{"compound": "hafnium niobium oxide HfNbO4", "space_group": "P-4m2, #115", "system": "(001) plane strained biaxially by +2%", "method": "r2SCAN meta-GGA", "calculated energy band gap [eV]": 0.00}
{"compound": "intermetallic Co3Fe", "space_group": "P-3m1, #164", "method": "r2SCAN meta-GGA", "calculated energy band gap [eV]": 0.00}
{"compound": "intermetallic MnFe2Ni3", "space_group": "P4/mmm, #123", "system": "(001) plane strained biaxially by +0.5%", "method": "rSCAN", "calculated energy band gap [eV]": 0.00}
{"compound": "tetragonal SrHfO3", "space_group": "I4/mcm", "method": "DFT (PBEsol)", "calculated energy band gap [eV]": 3.98, "measured": "SrHfO3 (cubic perovskite, Pm-3m): band gap 6.1 eV"}
{"compound": "Ru3Co5", "space_group": "Pmm2", "system": "-3% biaxial strain in the (010) plane", "method": "DFT (PBE)", "calculated energy band gap [eV]": 0.00}
{"compound": "cesium silver chloride CsAgCl2", "space_group": "Cmcm, #63", "method": "PBE0@PBE", "calculated energy band gap [eV]": 4.65, "measured": "optical gap 4.38 eV (powder, indirect, microcrystals grown with NaCl additive (Na/Ag = 0.5), Tauc plot)"}
{"compound": "ordered Si0.1Ge0.9", "space_group": "Imm2, #44", "method": "HSEsol", "remark": "doubtful: the step to a band edge, which was taken from another method's bands, may not hold here", "calculated energy band gap [eV]": 0.83}
{"compound": "Cu2FeSSe2", "space_group": "P3m1, #156", "method": "HSE06 hybrid DFT", "calculated energy band gap [eV]": 0.00}
{"compound": "Cd6Te5Se", "space_group": "P31m, #157", "method": "DFT (PBE)", "calculated energy band gap [eV]": 0.53}
{"compound": "NbSnPtS6", "space_group": "Cm", "method": "PBE+D3(BJ)", "calculated energy band gap [eV]": 0.00}
{"compound": "ordered Ge0.375Si0.625", "space_group": "Cmm2, #35", "system": "under uniaxial strain of +1.6% in the [010] direction", "method": "PBE0@PBE", "calculated energy band gap [eV]": 1.48}
{"compound": "InAl2BN4", "space_group": "Amm2, #38", "method": "HSE06@PBE", "calculated energy band gap [eV]": 1.27}